Simulation summary

| Compound | Space group | System | Method | Result |
|---|---|---|---|---|
| CuAlTeSe | I212121 | - | DD-r2SCANH with spin-orbit coupling | theoretical E$_{g}$ 1.9 eV |
| Mn3Fe2Si3 | P63/mcm | j: 0.95, double counting: fixed, kelvin: 600 | r2SCAN+DMFT at 600 K with J = 0.95 eV and a fixed double counting, paramagnetic | band gap of the paramagnetic state from DMFT 0.0 eV; maximum persistent local magnetic moment along one axis in the paramagnetic state (DMFT) 2.60 μB; highest DMFT-calculated instantaneous local moment along the quantization axis 3.03 μB |
| P2S3 | C2/m | - | an optimally tuned hybrid | theoretical E$_{g}$ 0.6 eV |
| baghdadite (Ca$_{3}$ZrSi$_{2}$O$_{9}$) | - | (100) facet | r²SCAN | γ$_{surf}$ 1.2 J/m2 |